Fe₂MoAl (P4/mmm)
functional: r2SCAN meta-GGA
avg. Bader vol. (Fe): 14.5 Å³
avg. Bader vol. (Mo): 15.3 Å³
avg. Bader vol. (Al): 8.5 Å³

Zr₂GaAl₃ (R3̄m)
functional: r2SCAN meta-GGA
imaginary part of the interband dielectric function at 0.5 eV: 59
imaginary part of the interband dielectric function at 0.75 eV: 39
imaginary part of the interband dielectric function at 1 eV: 34
imaginary part of the interband dielectric function at 1.25 eV: 31
imaginary part of the interband dielectric function at 1.5 eV: 35
imaginary part of the interband dielectric function at 2 eV: 30

Mg₃AgAu₅ (P6₃/mcm)
functional: r2SCAN meta-GGA
mean net atomic charge of Mg from Bader analysis: 1.63 e
mean net atomic charge of Ag from Bader analysis: -0.10 e
mean net atomic charge of Au from Bader analysis: -0.96 e

Ca₁₂Cu₆Ga (Im3̄)
functional: r2SCAN meta-GGA
electron population outside the atomic regions per formula unit: 1.14

GeAsTe₃ (P3̄1m)
functional: r2SCAN+rVV10
K/G: 1.93
v_l: 2.86 km/s
shear wave velocity: 1.58 km/s
v_m: 1.76 km/s
Debye temperature T_D: 168 K
minimum lattice thermal conductivity κ_min: 0.34 W/(m·K)

Ba₄Ir₃TaO₁₂ (R3̄m)
functional: r2SCAN meta-GGA
avg. Bader vol. (Ba): 21.8 Å³
avg. Bader vol. (Ir): 11.9 Å³
avg. Bader vol. (Ta): 9.0 Å³
avg. Bader vol. (O): 12.1 Å³

Rb3Ta3O6(BO3)2 (P-62m)
functional: r2SCAN shifted to the HSE06 gap
long-wavelength index of refraction: 1.94
electronic part of the relative permittivity (ε_el): 3.75
index of refraction at 589 nm: 1.98
birefringence Δn at long wavelengths: 0.027
birefringence at a wavelength of 589 nm: 0.033
Abbe value: 30

Hf₂Ru₃Al (P4/mmm)
functional: r2SCAN meta-GGA
bulk modulus B_0: 212 GPa